Calculated properties

WSi₈ [I4/mmm]; HSEsol; N(E) within ~0.2 eV of EF: 0.281 states/eV per atom
BiInAg [R3m]; PET-OMAD-S (machine-learned potential); volume: 24.2 A^3/atom
Hf2MoWO10 [Pm], +1% biaxial strain in the (001) plane, other dimensions held; DFT (PBEsol) (remark: doubtful); average electron effective mass: 0.84 mₑ
As2O3 [R3m]; GLLB-SC; calculated energy gap: 5.30 eV [experimental value: As2O3 (phase not stated): band gap = 4.0 eV]
CuCoLa₂O₆ [R3̄]; DFT (PBEsol); N(E) within ~0.2 eV of EF: 0.600 states/eV per atom; degree of spin polarisation around EF: -91.85 %; maximum atom-resolved spin moment: 0.871 μB
Hf5Al [P-62m]; PET-MAD-S 1.6 (machine-learned potential); polycrystalline shear modulus in the Voigt-Reuss-Hill approximation: 58.71 GPa; VRH Young's modulus: 145.1 GPa; second-order elastic constant C11: 161.6 GPa; second-order elastic constant C12: 54.04 GPa; second-order elastic constant C13: 49.30 GPa; second-order elastic constant C33: 198.3 GPa
IrCrTe [Cmcm], pressure: 4 GPa; optB86b-vdW; calculated energy gap: 0.00 eV
gallium vanadate [Cmcm], in the unit cell of AlVO₄; DFT (PBEsol); calculated energy gap: 3.17 eV
SnInMgSb [P4mm], ε_[001] = +1.5%, uniaxial; PET-MAD-S 1.6 (machine-learned potential); volume: 25.6 A^3/atom
Hf2Sn2S5Se3 [P3m1]; PET-OMat-S+D3(BJ) (machine-learned potential) (remark: without LO-TO splitting); highest-frequency Γ mode without LO–TO splitting: 345 cm-1
AlMnB [C2/m], +3.6% equibiaxial strain in (001); HSE06 hybrid DFT; calculated minimum direct energy gap: 0.826 eV; ΔE vs. the undeformed cell: 29.81 meV/atom; average in-plane stress (σxx + σyy)/2 (tensile > 0): 12.37 GPa
Mo₆WTa₅ [Immm]; HSEsol; volume: 16.0 A^3/atom
CdNiF₆ [R3̄], ε_[0001] = -2%, uniaxial; PBEsol+U; calculated minimum direct energy gap: 1.940 eV
SbI2 [C2/m]; rev-vdW-DF2; mean Sb-site bond distance (CN = 3): 3.049 Å
LaAu7O12 [Im-3]; MACE-MPA-0 (machine-learned potential); volume: 13.0 A^3/atom
In₃V₂Hf₃ [Immm]; DFT (PBEsol); volume: 18.9 A^3/atom